Calculations on rutile TiO2 with 1 Ti replaced by Be and 2 by Sb in a supercell of 8 formula units (lowest arrangement found, stress-free, space group P1, the ideal rutile cell's axes a ≤ b) with PBEsol on r²SCAN+rVV10 geometries (remark: this method missed its lab check; the rutile cell is partly reconstructed) yield an optical relative permittivity parallel to a of 5.49, an optical dielectric constant along the b axis of 5.58 and an electronic (ion-clamped) permittivity along c of 6.15.

Calculations on 2H-WSe2 (P63/mmc) with As on 2.08% of the Se sites (6.7×10²⁰ cm⁻³) (bulk layered crystal, periodic array of neutral dopants, at the undoped r2SCAN+rVV10 lattice, no spin-orbit coupling) with TASK on r²SCAN+rVV10 geometries (remark: not checked against measurements) yield a p/NA of 1.

With r²SCAN, we obtain for Sb-doped, O-deficient tetragonal Hf0.5Zr0.5O2 (P42/nmc) with Sb on 12.5% of cation sites and compensating vacancies on 3.12% of O sites (stress-free, one quasi-random Hf14Zr14Sb4O62 cell) (remark: the same calculation in r2SCAN+rVV10 missed its lab check; the tetragonal cell is distorted, and is tetragonal only on average) a mean static relative permittivity at constant strain of 32.7, a minimum principal value of the static relative permittivity tensor at fixed strain of 23.6, a middle principal static relative permittivity at fixed strain of 35.2 and a highest principal static k value at fixed strain of 39.4.

With r²SCAN, we obtain for layered hexagonal phase of GaN with a dysprosium cation fraction of 33.3%, constrained to stay flat (stress-free, one quasi-random Ga32Dy16N48 cell) (remark: not checked against measurements) a cell length a of 3.541 Å and a unit-cell dimension along the c axis of 4.871 Å.

With PBEsol ΔSCF on r²SCAN geometries, we obtain for the complex formed by substitutional Sn on the In site and a native O interstitial in cubic In2O3 (charge -1, on the In site with 6 O at 2.13 to 2.23 Å, atom: In with 7 O at 2.15 to 2.52 Å, 2.2 Å from the defect) (remark: such values missed their lab check, which had only other elements) a ΔEB(In 3d) relative to the same site in the perfect lattice of -0.55 eV and an In 3d BE shift referenced to the mean over In sites in the pristine host of -0.54 eV.

Calculations on GaN (wurtzite) (stress-free) with HSE (remark: this method missed its lab check) yield a calculated energy gap of 3.23 eV.

With r²SCAN+rVV10, we obtain for an individual Ni atom on an uncovered NiAl(110) substrate a d_min(adatom–Ni) at the lowest-energy adsorption site of 2.27 Å, an adatom z coordinate at its ground-state site, with the clean surface's topmost atom at z = 0 of 1.38 Å, a Bader charge at the preferred adsorption site of -0.71 e and an unsigned Hirshfeld spin moment of the adatom in its ground-state adsorption site of 0.48 μ_B.

Calculations on the reactant complex of the gas-phase oxygen transfer Ir(C2H4)Cp + N2O → IrO(C2H4)Cp + N2 (singlet) with ωB97X-D3(BJ) yield an entropy relative to the separated reactants at 298 K and 1 bar of -159.2 J/(mol K), an Ir–N distance for the extra bond between the two reactants of 1.99 Å, a bond order (Mayer) of the additional Ir···N bonding interaction between the reactants of 0.54 and a net Hirshfeld charge on the first reactant moiety of -0.05 e.

With harmonic transition-state theory on optB88-vdW//rev-vdW-DF2, we obtain for the elementary step *SiCl → *Cl + *Si on Rh(111) (remark: the same calculation in rev-vdW-DF2 missed its lab check on barriers) a 200 °C forward rate constant, log10(k/s⁻¹) of 4.6, a 300 °C forward rate constant, log10(k/s⁻¹) of 6.0, a 400 °C forward rate constant, log10(k/s⁻¹) of 7.0 and a lg(k_rev/s⁻¹) at 300 °C, site-normalised, unit coverages of 7.4.

With scalar-relativistic MP2, we obtain for an isolated pair of neutral P and Ge atoms (lowest electronic state found, head-on collision, by centre-of-mass energy) (remark: not checked against measurements) a r_min at 1000 eV of 0.4917 Å and a r_min at 3000 eV of 0.3253 Å.

With r²SCAN+rVV10, we obtain for TiO2 (rutile, 8 f.u.) with Mg-for-Ti substitution (×1) and interstitial Mg (×1) (lowest arrangement found, stress-free, space group P1) (remark: not checked against measurements) a VBM O fraction of 0.97, a normalized projection of the CBM onto Ti atoms of 0.90 and a normalized projection of the CBM onto O atoms of 0.10.

Calculations on a Zn atom (neighbours O at 1.97, 2.05, 2.05 and 2.09 Å; H at 1.72 Å; nearest metal In at 2.91 Å; 1.72 Å from the defect) at interstitial H (charge -1; as H on metal; nearest metals Zn at 1.7 Å, In at 1.8 Å, Zn at 2.8 Å, In at 2.8 Å and Ga at 2.9 Å) in am-InGaZnO4 with r²SCAN ΔSCF (remark: not checked against measurements; a learned potential made the glass; usually not the lowest form at this charge; without the cell's charged background, about 0.2 eV higher per unit of positive charge) yield a Zn 2p BE shift vs. mean Zn BE of the defect-free film of -0.15 eV.

With CCSD(T)//ωB97X-D3(BJ), we obtain for the gas-phase reaction MoOCl4 + SiH3OH → Mo(OSiH3)(OH)Cl4 (second reactant: a molecular model of a lone silanol, in its smallest model; surface modeled: silica) (remark: not checked against measurements) an enthalpy of reaction at 298 K of 44.8 kJ/mol.

With ωB97M-V//ωB97X-D3(BJ), we obtain for gaseous GeClI (name: chloroiodogermylene) (remark: not checked against measurements) a first adiabatic ionization energy of 9.43 eV and an electron affinity E(optimized neutral) − E(optimized anion) of 1.69 eV.

With PBE0-D3(BJ)//ωB97X-D3(BJ), we obtain for the gas-phase ion-pair formation e⁻ + BuPO3H2 → nBu⁺ (rearranged) + PO(OH)2⁻ + e⁻ (parent molecule: butylphosphonic acid) (remark: not checked against measurements) a reaction threshold energy from thermochemistry at 0 K of 8.59 eV.

With PBE0-D3(BJ)//ωB97X-D3(BJ), we obtain for the gas-phase fragmentation of B(CO) into atomic boron and CO (remark: not checked against measurements) a bond dissociation energy (BDE) at 0 K of 1.63 eV.

With DD-PBE0 on HSE06 geometries, we obtain for a vacancy of O in α-quartz SiO2 in P3221 (charge +1, spin 1/2, about C1 symmetry, nucleus: Si with 3 O at 1.62 Å, with the most spin) (remark: this charge is never the stable one; the isotropic part lacks core polarization) an A_iso(²⁹Si) of -1186 MHz and a ²⁹Si anisotropic hyperfine parameter b (with A∥ = a + 2b) of -59.3 MHz.

With transition-state theory on rev-vdW-DF2//r²SCAN+rVV10, we obtain for the reaction Si-H* + Hf(MeCp)2Me(OMe) → Si-Me* + HfH(MeCp)2(OMe) (Hf(MeCp)2Me(OMe) = methoxo(methyl)bis(methylcyclopentadienyl)hafnium) on Si(100)-(2×1), with one H on each dimer atom (1.18 nm² cell, gas at 10 Pa) (remark: this method missed its lab check on sticking probabilities; with estimated vibrations) a log10 of the net rate per site in s⁻¹ at 150 °C, for this reaction in the absence of competing ones of -12.6, a log10 of the net rate per site in s⁻¹ at 250 °C, for this reaction in the absence of competing ones of -10.8, a log10 of the net rate per site in s⁻¹ at 350 °C, for this reaction in the absence of competing ones of -9.5 and a log10 of the net rate per site in s⁻¹ at 450 °C, for this reaction in the absence of competing ones of -8.6.

With rev-vdW-DF2//r²SCAN+rVV10, we obtain for the reaction O(g) → O(surface) on initially bare diamond(100), with symmetric dimers (2×1), after adsorbing 4.0 O per nm² (1.01 nm² cell) (remark: r2SCAN+rVV10 missed its lab check on metals; a rebuilt layer, which a real surface needn't reach; its electronic state is in doubt; r2SCAN+rVV10's magnetism here may be an artefact) a mean reaction energy between zero coverage and this coverage of -5.94 eV.

Calculations on a native O interstitial in alpha-Al2O3 in R-3c, rhombohedral (charge +1, spin 1/2, about C1 symmetry, nucleus: O with 4 Al at 1.88 to 1.94 Å, 2.3 Å from the atom with the most spin) with r²SCAN on HSE06 geometries yield an oxygen-17 quadrupole coupling constant (QCC) of -2.61 MHz and a spin density integrated over the atom's Voronoi cell of 0.040 electrons.

Calculations on the gas-phase reaction SnF → Sn + F with ωB97M(2)//PBE0-D3(BJ) (remark: spin-orbit coupling is treated only roughly) yield a bond strength as the dissociation enthalpy at T = 298 K of 464.6 kJ/mol.

With RPBE on r²SCAN geometries, we obtain for Ti_i diffusion in tetragonal W2N in I41/amd, tetragonal (remark: not checked against measurements; the host's order may not be its lowest; a lower, disordered structure isn't counted) a migration energy along [100] of 1.43 eV, a migration energy for three-dimensional diffusion of 1.71 eV and an E_sol of Ti at the highest saddle point (μ_Ti = E_bulk) of 6.29 eV.

Calculations on the reaction O3* → O2* + O* on Ir(211) with harmonic transition-state theory on optB88-vdW//rev-vdW-DF2 (remark: the same calculation in rev-vdW-DF2 missed its lab check on barriers; a stray imaginary mode, so a lower structure may lie near; it probably has a faster way to split; no saddle, as the path falls straight to the products) yield a 200 °C forward rate constant, log10(k/s⁻¹) of 12.1, a 300 °C forward rate constant, log10(k/s⁻¹) of 12.1 and a 400 °C forward rate constant, log10(k/s⁻¹) of 12.1.

With rev-vdW-DF2, we obtain for AlMe3 adsorbed on bare TiN(111), ending in Ti (coverage 1.08 per nm², intact) (remark: may include a change of the slab's magnetic state; at best metastable, as a reacted form is lower in r2SCAN+rVV10) a shortest bond from adsorbate Al to surface Ti of 2.69 Å.

Calculations on GaN (wurtzite), Sc content 20.8% of cation sites (stress-free, one quasi-random Ga38Sc10N48 cell, uniform polarization reversal through the layered hexagonal structure) with GGA-PBEsol (remark: the same calculation in r2SCAN+rVV10 missed its lab check; real films switch at far lower fields) yield an intrinsic Ec from the steepest slope of the path (forward) of 27.0 MV/cm and an ideal coercive field from the steepest point of the switching energy profile, backward of 27.1 MV/cm.

With r²SCAN-D4/SMD//B3LYP-D4, we obtain for the reaction in which H2O2 oxidizes the Si-Si bond of the silicon model cluster Si(OH)2F-SiH3 in water (3 further explicit waters, etchant at 1 mol/L, multistep oxidation) (remark: this method missed its lab check) a Gibbs free energy of association of the separated reactants into the reactant complex at 25 °C of 9.4 kJ/mol, a Gibbs free energy of the intermediate (adduct) relative to the separated reactants at 25 °C of 38.8 kJ/mol, a Gibbs free energy of TS2 (Si–O formation, Si–Si and O–O cleavage, H transfer) relative to the separated reactants at 25 °C of 30.6 kJ/mol and a product-complex free energy at 25 °C, referenced to the free reactants of -533.4 kJ/mol.

With harmonic transition-state theory on r²SCAN+rVV10//rev-vdW-DF2, we obtain for the reaction CHOH* → HCO* + H* on Cu(111) (remark: the same calculation in rev-vdW-DF2 missed its lab check on barriers) a 200 °C forward rate constant, log10(k/s⁻¹) of 7.4, a 300 °C forward rate constant, log10(k/s⁻¹) of 8.4, a 400 °C forward rate constant, log10(k/s⁻¹) of 9.1 and a lg(k_rev/s⁻¹) at 300 °C, site-normalised, unit coverages of 4.2.

Calculations on a self-supporting film (orientation (0001), thickness 0.64 nm) of hexagonal Ru in P63/mmc, hexagonal (3 atomic layers, with 7.9 O atoms/nm² adsorbed in an ordered layer on the top face) with PBEsol on rescaled r²SCAN geometries (remark: not checked against measurements) yield an E_ads per O atom (vs. ½ O2, negative = exothermic, ZPE excluded) of -2.77 eV.

With HSE06 on r²SCAN geometries, we obtain for 4H-SiC (P63mc) doped with 7.6×10²⁰ cm⁻³ Ga (1.56% of the Si sublattice) (periodic array of neutral dopants, site beside 4 C (hexagonal), at the undoped r2SCAN lattice, site symmetry 3m, no spin-orbit coupling) (remark: not checked against measurements; another form is close in energy, and other methods may prefer it) a hole–dopant scattering potential (rms matrix element × cell volume) for states 0.59 Å⁻¹ apart and 0.14 eV from the band edge of 120 eV Å³.

With scalar-relativistic r²SCAN, we obtain for an isolated system of two neutral sodium atoms (lowest electronic state found) an E(next) − E(lowest) for the electron configurations found at R = 0.1 Å of 0.42 eV, an E(next) − E(lowest) for the electron configurations found at R = 0.25 Å of 0.33 eV, an E(next) − E(lowest) for the electron configurations found at R = 0.3 Å of 0.67 eV, an E(next) − E(lowest) for the electron configurations found at R = 0.35 Å of 1 eV and an E(next) − E(lowest) for the electron configurations found at R = 0.7 Å of 0.85 eV.

With scalar-relativistic PBE0, we obtain for a pair of neutral Li and Br atoms in vacuum (lowest electronic state found, relative to the separate atoms) (remark: not checked against measurements) an interaction energy at a separation of 1.4 Å of 2.617 eV, an interaction energy at a separation of 1.5 Å of 0.148 eV, an interaction energy at a separation of 1.6 Å of -1.548 eV and an interaction energy at a separation of 1.8 Å of -3.421 eV.

With ωB97M-V//ωB97X-D3(BJ), we obtain for gaseous AlMe(hfac)⁻ (singlet, anion of: (hexafluoroacetylacetonato)(methyl)aluminium) (remark: a ground state's spin is unsure) a singlet–triplet electronic energy gap (ET − ES) of 0.35 eV.